Calculated properties

When TaAu2 [P6/mmm] is calculated with PBEsol, the θD from elastic constants is 250.1 K. We ran HSE06 on PbCu2O3 [Cmmm] (remark: doubtful: it includes the strain energy of another functional's geometry) and found that its formation enthalpy is -0.52 eV per atom. When NaScAg2Cl6 [R3] (at 6 GPa) is calculated with PBEsol (remark: doubtful), the hole eff. mass (directional harmonic avg.) is 2.485 m_0. We ran r2SCAN on Y4STe5 [C2/m] and found that its compression modulus is 34 GPa.